Calculated properties

amorphous Ga-Zn oxide (Ga:Zn = 1:1), Zn atom (bonded to 4 O; 3.90 Å from the defect) at interstitial H (charge -1; as H on metal; nearest metals Zn at 1.6 Å, Zn at 1.7 Å, Ga at 3.2 Å, Ga at 3.2 Å and Ga at 3.5 Å)
functional: r2SCAN
remark: not checked against measurements; a learned potential made the glass; usually not the lowest form at this charge; includes a lasting rearrangement of the glass; without the cell's charged background, about 0.2 eV higher per unit of positive charge; with the core hole its sign may differ
initial-state Zn 1s core-level binding energy shift relative to the Zn average in the defect-free film: -0.19 eV
Zn 1s BE shift (initial state only, same atom, defective minus pristine): 0.00 eV

one P atom filling a single Si vacancy 2.1 Å beneath the Sc-terminated (010) facet of ScSi, axes labelled so that c < a < b
functional: rev-vdW-DF2
remark: this method missed its lab check on pure metals; run without spin, though it may be magnetic; reference state: run without spin, though it may be magnetic
E$_{seg}$ (vs. equivalent site 5.4 Å deep, negative when this site is preferred): 0.02 eV

amorphous Ga-Zn oxide (Ga:Zn = 1:2), O atom (bonded to 4 Zn; 3.72 Å from the defect) at interstitial H (charge -1; as a hydroxyl; nearest metals Zn at 2.4 Å, Zn at 2.4 Å, Ga at 2.5 Å, Zn at 2.9 Å and Zn at 3.1 Å)
functional: r2SCAN
remark: not checked against measurements; a learned potential made the glass; metals trap two of the electrons, and in HSE06 such forms are almost never as stable as charge +1; includes a lasting rearrangement of the glass; without the cell's charged background, about 0.2 eV higher per unit of positive charge; with the core hole its sign may differ
initial-state O 1s core-level binding energy shift relative to the O average in the defect-free film: -0.45 eV
O 1s BE shift (initial state only, same atom, defective minus pristine): -0.02 eV

clean Si$_{0.5}$Ge$_{0.5}$(001)(2×1), band of the Si-H stretch of SiH bonded to two Ge and Si (one mode per cell) at the reacting site after the step Si2H6(g) → Si2H5* + H* (at the two atoms of one dimer (bare Si and bare Si)), cell area 2.5 nm²
functional: r2SCAN+rVV10
remark: the product may have lower forms
bond length averaged over the stretching bonds: 1.493 Å
interatomic force constant along the bond axis, from the Cartesian Hessian: 16.1 eV/Å²

amorphous ternary oxide containing indium and zinc in a mole ratio of 1 to 2, In atom (bonded to 5 O; 3.58 Å from the defect) at an O vacancy holding one H (charge -1; as H on metal; the missing O was bonded to 2 In and 2 Zn; nearest metals In at 1.9 Å, Zn at 2.1 Å, Zn at 2.1 Å, In at 2.2 Å and Zn at 3.5 Å)
functional: r2SCAN
remark: such values missed their lab check, which had only other elements; a learned potential made the glass; it may ionize in a larger cell; metals trap two of the electrons, and in HSE06 such forms are almost never as stable as charge +1; the sign means little, as η is near 1
C_Q(¹¹⁵In): 173 MHz
asymmetry parameter η of the electric field gradient tensor: 0.94

single S adatom on the Al(111) surface
functional: PBEsol
remark: not checked against measurements
E$_{ad}$, free-atom reference (negative for exothermic adsorption): -5.433 eV

cubic Pt (Fm-3m), surface step with line direction [011] on the (100) plane, obtained from the unreconstructed stepped (5 -1 1) surface with single-layer steps and 6.9 Å terraces
functional: r2SCAN+rVV10 on rescaled PBEsol geometries
remark: such dipoles came out smaller than the few measured ones
step dipole per period along the edge (positive values lower the work function): 0.068 D

clean NiSi(010) slab (Miller indices referred to the Pnma cell with b shortest), surface Ni atom (bonded to 4 Si, and to Sn of the adsorbate; 0.1 Å above the adsorbate-free surface's top heavy atom) beside reacted Sn(NMe2)4 (split into C6H18N3Sn (on Ni and Si) and C2H6N (on Si)), coverage 0.44 × 10¹⁴ cm⁻²
functional: r2SCAN ΔSCF on r2SCAN+rVV10 geometries
remark: its lab check passed, but had no case like this; the thin slab distorts; the surface is metastable, as it has a lower form; other products may be lower
Ni 2p3/2 core-level shift with respect to the substrate line: -0.51 eV
Ni 2p3/2 BE shift from the substrate line (initial-state part only): -0.55 eV
final-state (screening) contribution to the Ni 2p3/2 binding energy shift from the substrate line: 0.04 eV

interstitial O near the Al$_{2}$O$_{3}$/GaN(0001) interface, 3.8 Å into the amorphous Al2O3 from interface 1, the Ga face, (0001), of GaN against Al2O3, bonded to 2 Al + 1 Ga at charge 0, bonded to 2 Al + 1 Ga at charge -2
functional: HISS
remark: one site in one model; shallow levels aren't counted; includes a wider rearrangement of the stack; the defect moves or rebonds away from this site
stable charge state q at E$_{F}$ = E$_{V}$ (GaN): 0.00 e
q (E$_{F}$ at GaN CBM): -2 e

amorphous In-Ga-Zn oxide (In:Ga:Zn = 1:3:6), O atom (bonded to 1 In, 1 Ga and 2 Zn; 3.37 Å from the defect) at an O vacancy (charge +2; the missing O was bonded to 2 Ga and 1 Zn; nearest metals Ga at 2.0 Å, Zn at 2.5 Å, Zn at 3.1 Å, Ga at 3.2 Å and Zn at 3.4 Å)
functional: r2SCAN
remark: not checked against measurements; a learned potential made the glass; includes a lasting rearrangement of the glass; without the cell's charged background, about 0.2 eV higher per unit of positive charge; with the core hole its sign may differ
initial-state O 1s core-level binding energy shift relative to the O average in the defect-free film: 0.58 eV
O 1s BE shift (initial state only, same atom, defective minus pristine): 0.17 eV

HNMe2 adsorbed on α-quartz SiO2(10-10) with 7.6 vicinal silanols per nm², 0.76 intact molecules per nm²
functional: r2SCAN+rVV10
remark: this method missed its lab check; at best metastable, as a reacted form is lower in r2SCAN+rVV10
adsorption energy, defined as E(adsorbate/surface) − E(surface) − E(free adsorbate): -0.87 eV

ferroelectric orthorhombic HfO$_{2}$, pair made of Hf-site Ti and O-site N, charge 0, spin 1/2, on the O site with 3 Hf at a mean 2.10 Å, about C1 symmetry, nucleus: O with 3 Hf at 2.11 to 2.21 Å and 1 Ti at 2.28 Å, 2.68 Å from the atom with the most spin
functional: DD-PBE0 on HSE06 geometries
remark: this charge is never the stable one; the electron may be partly the host's own
Fermi contact hyperfine coupling a$_{iso}$ of ¹⁷O: -18.2 MHz
axial component of the ¹⁷O hyperfine tensor, (A∥ − A$_{iso}$)/2: -6.22 MHz
¹⁷O quadrupole coupling constant: -2.11 MHz
site spin magnetisation (Voronoi-cell integration): 0.038 electrons

the reaction RhCl(CO)2* + Si* → Rh(CO)2* + SiCl* on Si-terminated MnP-type RhSi(011) (axes b < a < c) precovered with 12.6 Si per nm², 1.58 nm² cell
functional: harmonic transition-state theory on RPBE//rev-vdW-DF2
remark: the surface itself rearranges; an adsorbed state may be short-lived; it may split as it lands; the search may have missed a lower arrangement of the layer; may be too fast, as any rise to the separated fragments isn't counted
log10 of the site-normalized forward rate constant in s⁻¹ at unit coverages, 200 °C: 7.8
log10 of the site-normalized forward rate constant in s⁻¹ at unit coverages, 300 °C: 8.7
log10 of the site-normalized forward rate constant in s⁻¹ at unit coverages, 400 °C: 9.3

beta-Si3N4 (P63/m), Tc on Si's site, charge +2, spin 1/2, about Cs symmetry, nucleus: N with 2 Si at 1.78 to 1.79 Å and 1 Tc at 1.83 Å, 1.83 Å from the atom with the most spin
functional: r2SCAN on HSE06 geometries
¹⁴N nuclear quadrupole coupling constant: 0.86 MHz
site spin magnetisation (Voronoi-cell integration): 0.012 electrons

wurtzite GaN (P63mc), Ca on Ga's site next to In on Ga's site, charge +1, spin 1, about Cs symmetry, nucleus: N with 3 Ga at 1.96 to 1.99 Å and 1 Ca at 2.26 Å, with the most spin, mean of 2 alike
functional: DD-PBE0 on HSE06 geometries
a$_{iso}$(¹⁴N): 11.9 MHz
¹⁴N dipolar HFCC A$_{dip}$ (A∥ = A$_{iso}$ + 2A_dip): 16.4 MHz
¹⁴N nuclear quadrupole coupling constant: 3.40 MHz
site spin magnetisation (Voronoi-cell integration): 0.692 electrons

gaseous RhMeCl, name: chloro(methyl)rhodium
functional: G0W0@ωB97X-D3(BJ)//ωB97X-D3(BJ)
remark: not checked against measurements
vertical ionization energy from occupied level 13 (counted from the HOMO, degenerate levels as one): 12.5 eV
vertical ionization energy from occupied level 14 (counted from the HOMO, degenerate levels as one): 14.7 eV
vertical ionization energy from occupied level 15 (counted from the HOMO, degenerate levels as one): 22.4 eV
vertical ionization energy from occupied level 16 (counted from the HOMO, degenerate levels as one): 23.4 eV